{"formula": "Si", "case": "chromium–gold complex (Cr(i)–Au(Si)), in its lowest form at each charge", "xc": "HSE06 hybrid DFT", "charge-state transition level (0/1-) referenced to the VBM [eV]": 1.03, "pressure coefficient of ε(0/-1) − EV [meV/GPa]": 3, "pressure coefficient of the (0/-1) transition level relative to the conduction band, as depth below the CBM [meV/GPa]": -21}
{"formula": "gas-phase oxidative addition Ru(Me-amd)2(CO) + CH3OH → RuH(Me-amd)2(CH3O)(CO)", "case": "Me-amd: N,N'-dimethylacetamidinate", "xc": "ωB97M-V//ωB97X-D3(BJ)", "Eckart κ(T) for the highest transition state at T = 100 °C": 1.2, "Eckart κ(T) for the highest transition state at T = 200 °C": 1.1, "Eckart κ(T) for the highest transition state at T = 300 °C": 1.1, "Eckart κ(T) for the highest transition state at T = 400 °C": 1.1}
{"formula": "a regular Ge-Ge bond with added O near the interface of nitrided GeO2 on Ge(001)", "case": "1.1 Å into the Ge from interface 2", "xc": "HISS", "remark": "one site in one model; the defect moves or rebonds away from this site; not checked against measurements", "reaction energy ΔE for passivation with a reservoir of O2 molecules (Fermi level in the middle of the germanium band gap, negative when exothermic) [eV]": -2.29, "passivation reaction energy (negative if exothermic) from H2O, releasing H2, Fermi level at mid-gap of Ge [eV]": 0.47}
{"formula": "interstitial H near the interface of amorphous Al2O3 on monolayer MoS2", "case": "0.4 Å into the monolayer MoS2 from interface 2, bonded to 1 S at charge +1, bonded to 1 S at charge -1", "xc": "HSE06+D3(BJ)", "remark": "one site in one model; this method missed its lab check; includes rebonding", "vertical charge transition level (0 → -1, at the charge-0 geometry) above the valence band edge of monolayer MoS2 [eV]": 2.04, "Franck-Condon shift in the final state of the 0 → -1 charge transition [eV]": 0.24, "vertical charge transition level (-1 → 0, at the charge--1 geometry) above the valence band edge of monolayer MoS2 [eV]": 1.60, "Franck-Condon shift in the final state of the -1 → 0 charge transition [eV]": 0.21, "mass-weighted distortion ΔQ (0/-1) [amu^½ Å]": 4.9}
{"formula": "amorphous In-Ga mixed oxide with a molar In-to-Ga ratio of 2:1", "case": "In atom (bonded to 6 O; 2.85 Å from the defect) at interstitial H (charge -1; as H on metal; nearest metals Ga at 1.6 Å, In at 2.5 Å, In at 2.8 Å, In at 3.0 Å and Ga at 3.2 Å)", "xc": "LAK on r2SCAN geometries", "remark": "such values missed their lab check, which had only other elements; a learned potential made the glass; usually not the lowest form at this charge", "¹¹⁵In C_Q [MHz]": 284}
{"formula": "m-HfO2", "case": "copper–carbon complex (Cu(i)–C(O)), charge 0, spin 1/2, on the O site with 4 Hf at a mean 2.20 Å, about C1 symmetry, nucleus: Hf with 6 O at 2.04 to 2.25 Å and 1 C at 2.33 Å, 2.33 Å from the atom with the most spin", "xc": "HSE06 hybrid DFT", "net unpaired spin inside the atomic Voronoi polyhedron [electrons]": 0.077, "s-projected spin magnetization within the atom's PAW sphere [electrons]": 0.002, "p contribution to the site's PAW-sphere spin magnetisation [electrons]": 0.007, "d-orbital spin population in the atom's PAW sphere [electrons]": 0.060}
{"formula": "a-InGaZnO (In:Ga:Zn = 2:2:1)", "case": "O atom (neighbours Ga at 1.86 Å (which has 4 O), Ga at 1.90 Å (5 O), In at 2.14 Å (6 O)), defect-free, quenched sample 6, 1 eV broadening, energy scale calibrated to ZnO's measured peak", "xc": "r2SCAN with half a core hole", "remark": "such values missed their lab check; a learned potential made the glass", "O K-edge XANES onset energy at σ = 0.25 Mb [eV]": 532.31, "center of mass of the O K-edge XAS spectrum between 528 and 548 eV [eV]": 539.18, "O K-edge XAS peak position (1st of 3 peaks) [eV]": 534.5, "position of the 2nd of 3 oxygen K-edge absorption peaks [eV]": 537.2, "position of the 3rd of 3 oxygen K-edge X-ray absorption peaks [eV]": 539.9}
{"formula": "In–P bond cleavage in In(OH)2(H2O)-PH2 (a cluster model of InP) by H2SO4 in aqueous solution", "case": "3 further explicit waters, etchant at 1 mol/L, its parts already together, a path on which the metal first binds the new group", "xc": "ωB97M-V/SMD//B3LYP-D4", "remark": "this method missed its lab check; the change with temperature is unreliable; the metal has fewer neighbors than in many solids, so may react far more easily than its film; the metal may hold too few waters; ωB97M-V's barriers on metals are below measured ones", "ΔG‡ at 80 °C (maximum rise in G from the reactants or any prior on- or off-path minimum) [kJ mol⁻¹]": 88.1, "decadic logarithm of the Eyring–Polanyi rate per bond in s⁻¹ at 80 °C with the pre-formed etchant complex at 1 mol dm⁻³": -0.2, "ΔG‡ at 160 °C (maximum rise in G from the reactants or any prior on- or off-path minimum) [kJ mol⁻¹]": 88.8, "decadic logarithm of the Eyring–Polanyi rate per bond in s⁻¹ at 160 °C with the pre-formed etchant complex at 1 mol dm⁻³": 2.3}
{"formula": "gaseous GeHF", "case": "name: fluorogermylene", "xc": "binary-encounter-Bethe (BEB) theory on G0W0 levels//ωB97X-D3(BJ)", "remark": "not checked against measurements", "total electron-impact ionization cross section Q_ion(70 eV) [Å²]": 4.97, "total electron-impact ionization cross section Q_ion(100 eV) [Å²]": 4.86, "total electron-impact ionization cross section Q_ion(200 eV) [Å²]": 3.93, "total electron-impact ionization cross section Q_ion(500 eV) [Å²]": 2.36, "total electron-impact ionization cross section Q_ion(1000 eV) [Å²]": 1.44}
{"formula": "Ge(111):H", "case": "reaction GeH3SiH3(g) + H* → SiH3* + GeH4(g) (exchange with a surface group; the two bonds swap partners) at a surface Ge atom, 1.25 nm² cell", "xc": "r2SCAN+rVV10", "remark": "not checked against measurements", "ΔE_ads before reaction (negative if bound) [eV]": -0.20, "E_rxn (separated products vs. separated reactants) [eV]": -0.26, "reaction energy from separated reactants to adsorbed products, before desorption [eV]": -0.41, "ΔE_des of the gaseous product [eV]": 0.15}
{"formula": "Mg-doped polar orthorhombic Hf0.5Zr0.5O2 (Pca2₁) with Mg on 6.25% of cation sites and charge-compensating vacancies on 3.12% of O sites", "case": "(111) film at +2% biaxial strain, one quasi-random Hf15Zr15Mg2O62 cell, uniform polarization reversal through the tetragonal structure", "xc": "r2SCAN meta-GGA", "remark": "the same calculation in r2SCAN+rVV10 missed its lab check; the tetragonal structure is distorted; real films switch at far lower fields", "intrinsic Ec from the steepest slope of the path (forward) [MV/cm]": 11.1, "intrinsic coercive field from the maximum slope of the switching path, backward [MV/cm]": 8.9}
{"formula": "the reaction Ru(CH3)Cp(CO)2* + H* → Ru(CH3)(CO)2* + CpH* on Ru(0001) precovered with 10.1 H per nm²", "case": "1.59 nm² cell", "xc": "harmonic transition-state theory on r2SCAN+rVV10//rev-vdW-DF2", "remark": "the same calculation in rev-vdW-DF2 missed its lab check on clean surfaces' barriers; the layer rearranges into a higher form than its reference, and a lower one may exist; the search may have missed a lower arrangement of the layer; the path may rise further; only an estimate, as no saddle converged; may be too fast, as any rise to the separated fragments isn't counted", "log10 of the forward reaction rate per site in s⁻¹ at unit coverages and 200 °C": -16.3, "log10 of the forward reaction rate per site in s⁻¹ at unit coverages and 300 °C": -10.9, "log10 of the forward reaction rate per site in s⁻¹ at unit coverages and 400 °C": -7.0}
{"formula": "SnO2 with an amorphous structure", "case": "one N2 molecule, at one cell's bottleneck, centred 1.64 Å from the nearest atom of the undisturbed glass, closest contact N to O 2.26 Å", "xc": "PBE0-D3(BJ) on r2SCAN+rVV10 geometries", "remark": "not checked against measurements; a learned potential made the glass; for the intact gas, which may also react with the glass; what the saddle joins is unconfirmed; the top is approximate, as no saddle converged", "percolation barrier for permeation through the glass, measured from the free gas [eV]": 3.73, "diffusion barrier (highest point on the lowest-barrier path through the glass, relative to the lowest-energy site) [eV]": 2.67}
{"formula": "polar orthorhombic (Pca21) HfO2 with Ho on 12.5% of the cation sites and compensating vacancies on 3.12% of the O sites", "case": "stress-free, one quasi-random Hf28Ho4O62 cell, single domain, axis 1 the long one and 3 along the polarization as counted from fluorite", "xc": "DFT (PBEsol)", "remark": "not checked against measurements", "d33 [pm/V]": -1.0, "d31 [pm/V]": 3.1, "d32 [pm/V]": -3.5, "d15 [pm/V]": 5.6, "d24 [pm/V]": 9.5, "d33,f (clamped film, along c) [pm/V]": -1.35}
{"formula": "wurtzite ZnO", "sg": "P63mc", "case": "Ag on Zn's site next to a vacancy of O, net spin 1 μB at charge 0 and 0 μB at charge -1", "xc": "HSE06 hybrid DFT", "remark": "one charge is never the lowest (negative U)", "charge-state transition level (0/1-) referenced to the VBM [eV]": 1.63, "charge-state transition level (0/1-) under the CBM [eV]": 0.91}
{"formula": "SiH2Cl2 adsorbate on the Si termination of NbSi2(10-12) with an existing CH3O adlayer (7.8 CH3O nm⁻²)", "case": "1.53 nm² cell", "xc": "rev-vdW-DF2", "remark": "this method missed its lab check on clean surfaces; the surface itself rearranges; an adsorbed state may be short-lived; it may split as it lands", "energy of adsorption (negative = exothermic) [eV]": -0.28}
{"formula": "GaN", "case": "potassium-for-gallium substitution, charge +1, spin 3/2, about Cs symmetry, nucleus: Ga with 4 N at 1.93 to 1.95 Å, 1.95 Å from the atom with the most spin", "xc": "r2SCAN on HSE06 geometries", "remark": "a state with opposed spins is lower; the ground state is unsure; the isotropic part lacks core polarization; in a test radical the isotropic part was over 25% off the all-electron value", "Fermi contact term for ⁶⁹Ga [MHz]": -29.5, "Ga-69 dipolar hyperfine constant A_dip (A∥ = A_iso + 2A_dip) [MHz]": -0.59}
{"formula": "gas-phase dissociative ionization e⁻ + IrMe(CO)3 → Ir(CO)3⁺ + CH3 + 2 e⁻", "xc": "CCSD(T)//ωB97X-D3(BJ)", "remark": "not checked against measurements", "minimum energy thermochemically required for the reaction at 0 K [eV]": 10.46}
{"formula": "Ni3Si", "sg": "Pm-3m", "case": "dissolved Fe, rich limits set by the pure elements or spontaneous vacancies, ignoring other compounds", "xc": "RPBE on r2SCAN geometries", "remark": "the same calculation in r2SCAN missed its lab check; this route is in doubt", "equilibrium activation energy Q for diffusion via Ni vacancies in the Ni-rich limit, measured from its lowest-energy site [eV]": 2.82, "activation energy for Ni-vacancy-mediated diffusion at equilibrium under Si-rich conditions, referenced to the most stable site [eV]": 1.76}
{"formula": "amorphous In-Zn mixed oxide with a molar In-to-Zn ratio of 5:1", "case": "defect-free", "xc": "r2SCAN ΔSCF", "remark": "such values missed their lab check; a learned potential made the glass", "sample-averaged shift (7 quenched samples) in the mean O 1s minus In 3d binding-energy difference, referenced to crystalline In2O3 [eV]": -0.15, "lowest shift among 7 quenched samples in the mean O 1s minus In 3d binding-energy difference, referenced to crystalline In2O3 [eV]": -0.20, "Δ(mean ΔBE O 1s − In 3d) vs crystalline In2O3, highest among 7 quenched samples [eV]": -0.11, "1 × standard deviation of the change in the average binding-energy difference, O 1s minus In 3d, over 7 melt-quenched models [eV]": 0.04, "sample-averaged shift (7 quenched samples) in the mean O 1s minus Zn 2p binding-energy difference, referenced to crystalline ZnO [eV]": -0.54, "lowest shift among 7 quenched samples in the mean O 1s minus Zn 2p binding-energy difference, referenced to crystalline ZnO [eV]": -0.64}
{"formula": "Sn on Zn's site near the interface of amorphous Al2O3 on amorphous InGaZn4O7", "case": "1.4 Å into the amorphous InGaZn4O7 from interface 2, at a site bonded to 4 O", "xc": "HISS", "remark": "one site in one model; includes a wider rearrangement of the stack; not converged with the cell's size; the same calculation in HSE06 missed its lab check", "U_eff = E(q+1) + E(q−1) − 2E(q) at q = +1 [eV]": -1.14}
{"formula": "C on O's site near the interface of amorphous Al2O3 on β-Ga2O3(-201)", "case": "0.8 Å into the β-Ga2O3 from interface 1", "xc": "r2SCAN meta-GGA", "remark": "one site in one model; the defect moves or rebonds away from this site; includes a wider rearrangement of the stack; the same calculation in HSE06 missed its lab check", "thermodynamic transition level ε(+6/+4) relative to the β-Ga2O3 VBM [eV]": 1.10}
{"formula": "short-circuited Mo(110)/ZrO2(001)/Mo(110) capacitor with a polar Pca2_1 film", "case": "8 cation planes thick, bcc Mo strained to fit the film, abrupt single-domain model, polarization counted from cubic fluorite, with 1/2 H added for each outermost cation at its top interface", "xc": "r2SCAN+rVV10", "remark": "not checked against measurements; such voltages were far off in lab checks, mostly with the wrong sign", "built-in potential Vbi (n-type Schottky barrier at the top electrode minus that at the bottom, at D = 0) [V]": 0.03}
{"formula": "substitutional Ge at the Ni site 1.6 Å below the Ni/Si-terminated NiSi(010) surface", "case": "axes b < a < c, Ge relaxes off the site", "xc": "r2SCAN+rVV10 on rescaled rev-vdW-DF2 geometries", "remark": "the same calculation in rev-vdW-DF2 missed its lab check on pure metals; metastable, as a structure with a displaced host atom lies lower", "substitution energy of Ge for Ni relative to solid Ge and ferromagnetic bulk Ni [eV]": 2.41, "segregation energy E_seg with respect to the same type of site at a depth of 5.0 Å (negative if this site is favoured) [eV]": -0.91}
{"formula": "bilayer of SnSSe (Se-Sn-S from the bottom) on GaSe midway between AbbA BcA and AbbA CaB stacking", "case": "sites lettered from the bottom, anions in capitals, strained to a common lattice", "xc": "optB86b-vdW", "remark": "not checked against measurements; sensitive to the choice of valence shells", "total energy with respect to AbbA BcA stacking [meV per unit cell]": 16.54, "interlayer distance between facing atomic planes [Å]": 3.271}
{"formula": "C54-TiSi2(001), restructured from the clean surface, after adsorbing 23.0 O per nm²", "case": "removal of one surface atom as SiO(g), 1.57 nm² cell", "xc": "rev-vdW-DF2//r2SCAN+rVV10", "remark": "not checked against measurements; a rebuilt layer, which a real surface needn't reach; an upper bound", "E_removal (easiest site found, any ligands from the surface) [eV]": 5.01}
{"formula": "(111) facet of In2O3 in the bixbyite structure, hydroxylated to 3.4 bridging OH per nm²", "case": "surface O atom (bonded to In, and to W of the adsorbate; 0.6 Å above the adsorbate-free surface's top heavy atom) beside the adsorbed product of the step O-H* + WF6 → O-WF5* + HF, coverage 0.56 per nm²", "xc": "r2SCAN on r2SCAN+rVV10 geometries", "remark": "the product may have lower forms", "ground-state Bader charge of O [e]": -0.98}
{"formula": "rhombohedral Sb2Te3", "case": "barium-for-antimony substitution", "xc": "HSE06 + a hydrogenic model with r2SCAN's band mass", "remark": "an unsure finite-size correction; spin-orbit coupling matters here, and is left out; this method missed its lab check", "charge-state transition level (0/1-) referenced to the VBM [eV]": 0.00, "charge-state transition level (0/1-) under the CBM [eV]": 0.47}
{"formula": "(101)-oriented alpha-cristobalite SiO2 with a silanol number of 4.9 OH/nm2 (all single silanols)", "case": "reaction O-H* + SiH2Me2 → O-SiHMe2* + H2 (first ligand exchange), 1.63 nm² cell", "xc": "transition-state theory on HSE06-D3(BJ)//r2SCAN+rVV10 with a ωB97M-V cluster correction", "remark": "r2SCAN+rVV10 missed its lab check on barriers", "lg(r/s⁻¹) per vacant site for reaction from the gas phase at 100 °C and 1 Torr": -16.2, "lg(r/s⁻¹) per vacant site for reaction from the gas phase at 200 °C and 1 Torr": -12.5, "lg(r/s⁻¹) per vacant site for reaction from the gas phase at 300 °C and 1 Torr": -10.1, "lg(r/s⁻¹) per vacant site for reaction from the gas phase at 400 °C and 1 Torr": -8.3, "log10 k for the surface reaction of the adsorbed reactant (k in s⁻¹, 100 °C)": -10.2, "log10 k for the surface reaction of the adsorbed reactant (k in s⁻¹, 200 °C)": -5.5}
{"formula": "Si-Ge bond breaking by F⁻(aq) in SiGe modeled as a SiH2(GeH3)-GeH3 cluster", "case": "no further explicit waters, etchant at 1 mol/L, associative path", "xc": "r2SCAN-D4/SMD//B3LYP-D4", "remark": "this method missed its lab check; no saddle was found, so a constrained structure stands in for it; with so few waters the separated reactants lie too high, so the etchant seems too reactive", "ΔG‡(TS1) vs. separated reactants (Si–F formation, 25 °C) [kJ mol⁻¹]": 17.8, "ΔG of TS2 vs. separated reactants (Si–Ge cleavage, 25 °C) [kJ mol⁻¹]": -9.4}
{"formula": "a regular Hf atom (as a self-trapping site) near the interface of amorphous HfO2 on amorphous In3GaZn2O8", "case": "2.4 Å into the amorphous HfO2 from interface 1, at a site bonded to 6 O, Fermi level at the VBM of amorphous In3GaZn2O8", "xc": "HSE06 hybrid DFT", "remark": "one site in one model; not checked against measurements", "E_f(0) vs. as-built neutral site [eV]": 0.00}
{"formula": "gaseous YCp2(SiH3)⁺", "case": "doublet, rearranged, cation of: bis(cyclopentadienyl)(silyl)yttrium", "xc": "ωB97X-D3(BJ)", "q_Hirshfeld(Y) [e]": 0.64, "net Hirshfeld spin population at the Y site": 0.15}